Simulation summary

Calculations on tetragonal Au4Er (110) in I4/m, No. 87 (9.4 Å film) with GGA-PBEsol yield a work function of 4.91 eV.
Calculations on tetragonal La2AsSe (001) in I4_1/amd, No. 141 (6.1 Å film) with GGA-PBEsol (remark: doubtful) yield a work function of 2.88 eV.